Simulation summary

| Formula | Space group | System | Functional | Remark | Result | lab value |
|---|---|---|---|---|---|---|
| Hf6RuGa2 | P-62m | Pb substituting for Ga, 1 in 6 | HSE12s | - | density of states within about 0.4 eV of the Fermi level 0.744 states/eV per atom | - |
| AuCuGa₂La | Cmme | - | HSE06 hybrid DFT | - | density of states within about 0.4 eV of the Fermi level 0.441 states/eV per atom | - |
| lanthanum trihydride | P6₃/mmc | - | HSE06 hybrid DFT | - | theoretical band gap 1.09 eV | LaH3 (Fm-3m): optical gap 1.87 eV |
| La2GaN3 | C2/c | (001) surface, 5.9 Å film | HSE06 hybrid DFT | - | electron affinity 1.97 eV | - |
| (110)-oriented La₂Ni₂O₅ surface | P4₂/m | 9.3 Å thick film | HISS+SOC | - | ionization energy 4.36 eV | - |
| Nb2Cu3Al | P63/mmc | Zr substituting for Nb, 1 in 12 | r2SCAN meta-GGA | - | lattice constant a 4.972 Å; lattice constant c 7.955 Å; mean distance from the doped site to its 16 nearest neighbours 2.950 Å; change in volume per atom 0.932 % | - |
| kesterite copper zinc germanium sulfide | I4̄ | Ta on the Cu site (site 1 of 2), 1/10 substitution | AM05 | doubtful: it includes the strain energy of another functional's geometry | substitution energy 1.70 eV | - |
| hexagonal Gd2O3 | P-3m1 | (11-20) surface, 7.4 Å film | HISS | - | theoretical band gap 4.29 eV | bulk Gd2O3 (Ia-3): band gap 5.2 eV |
| (110)-oriented AgAu₃Sc₂ surface | P4mm | 5.0 Å thick film | HSEsol | doubtful: it includes the strain energy of another functional's geometry | surface energy 1.29 J/m2 | - |
| HfS₂Se₂Zr | P2₁/m | two-dimensional structure, 1L | MS1 | doubtful: it includes the strain energy of another functional's geometry | formation energy -1.52 eV/atom | - |
| MgLa2GeO6 | R-3 | Cu substituting for Ge, 1 in 4 | HSE06 hybrid DFT | - | theoretical widest gap near the Fermi level 3.541 eV; theoretical gap between filled and empty levels 0.878 eV; net spin moment of the cell 1 μB; largest spin moment on one atom 0.511 μB | - |
| Fe5Co4 | I4/mmm | - | MACE-MPA-0 (machine-learned potential) | - | lowest optical phonon at the zone centre (negative if imaginary) 116.4 cm⁻¹ | - |
| (010)-oriented AlNi₂Tm₂ surface | Immm | 5.3 Å thick film | DFT (PBEsol) | - | surface energy 1.56 J/m2 | - |
| BSe₄Y₅ | I4/m | neutral missing Y atom (next to 2 B and 4 Se), 40-atom supercell | r2SCAN+SOC | - | density of states within about 0.4 eV of the Fermi level 0.282 states/eV per atom | - |
| KLiAgVO4 | I-4 | - | optB88-vdW | - | mean electron effective mass 1.06 m_e | - |
| (101̄0)-oriented TaV₂ surface | P6₃/mmc | 8.7 Å thick film | BEEF-vdW | doubtful: it includes the strain energy of another functional's geometry | surface energy 2.87 J/m2 | - |
| MoTa₂W | F4̄3m | Nb on the Mo site, 1/8 substitution | OFR2 | - | density of states within about 0.4 eV of the Fermi level 0.785 states/eV per atom | - |
| (001)-oriented CoGeNb surface | Pnma | 14.2 Å thick film | HSE06 hybrid DFT | - | theoretical band gap 0.00 eV | - |
| (001)-oriented BiZr₈ surface | I4/mmm | 8.4 Å thick film | DFT (PBEsol) | - | work function 3.72 eV | - |
| BSeS | P-1 | neutral Li interstitial, 36-atom cell | rVV10 | - | net spin moment of the cell 1 μB; largest spin moment on one atom 0.185 μB | - |
| S₇SeSn₃Ti | R3m | - | PBEsol+DMFT | - | largest lasting moment of a d shell in the paramagnet 0.012 μB; largest instantaneous moment of a d shell 1.389 μB | - |
| AgAu₃La₂Sn₄ | P4̄m2 | neutral Au on the La site, 30-atom supercell, elemental reference states | DFT (PBEsol) | - | formation energy 3.76 eV | - |
| Ag₅AlPd | P1 | - | DFT (PBEsol) | - | formation energy -0.14 eV/atom | - |
| (112̄0)-oriented Al₄PtRu₃ surface | R3̄m | 6.3 Å thick film | r2SCAN meta-GGA | - | surface energy 2.42 J/m2 | - |